Crystal & Symmetry & Functional & zz component of the Mg electric-field-gradient tensor in its principal axis system [×10²¹ V/m²] & Asymmetry parameter of the electric field gradient at Mg & Magnitude of e²qQ/h at the Mg site [MHz] & Highest Mg NQR frequency [MHz] & zz component of the Zn electric-field-gradient tensor in its principal axis system [×10²¹ V/m²] & Asymmetry parameter of the electric field gradient at Zn \\
\hline
Mg2Pt2ZnSi & Ibam & r2SCAN & 0.51 & 0.90 & 2.44 & 0.657 & 0.77 & 0.66 \\